First-principles data

[rVV10] PdTeSe4 (C2/m): ρ = 6.037 g/cm^3, mean nearest-neighbour distance = 2.636 Å, lattice parameter along the a axis = 11.74 Å, lattice parameter b = 3.894 Å, c = 6.750 Å, β (conventional cell) = 101.4 deg
[PET-OMAD-S (machine-learned potential)] As1 Ca2 Cu2 N1 (P-6m2): formation energy per atom = -0.43 eV atom⁻¹
[DFT-LDA] Cd1 Pb1 Se4 Sn2 (P2/m), +0.8% biaxial strain in the (001) plane: E(ε) − E(0) = 0.813 meV atom⁻¹, direction-averaged in-plane stress σ_ip (positive for tension) = 0.640 GPa
[PET-MAD-S 1.6 (machine-learned potential)] Al1 As2 B1 (P-4m2), -1.5% biaxial strain in the (001) plane (remark: without LO-TO splitting): maximum zone-center phonon frequency (no LO-TO splitting) = 653 cm⁻¹
[DFT (PBEsol)] BaZrS₃ (barium zirconium sulfide) (Cmmm): min. optical phonon freq. at Γ (imag. as negative) = 18.75 cm⁻¹
[DFT (PBEsol)] Ca3 Mg2 Se6 Sr1 (C2): static dielectric constant ε_0 = 25.3
[DFT (PBEsol)] K2NaSbO4 (I-4) (remark: doubtful): directionally averaged hole effective mass (harmonic mean) = 8.073 m_e
[MACE-MPA-0 (machine-learned potential)] Hg1 Mg3 S4 (P-43m), +3% biaxial strain in the (110) plane: E(ε) − E(0) = 12.21 meV atom⁻¹, direction-averaged in-plane stress σ_ip (positive for tension) = 2.691 GPa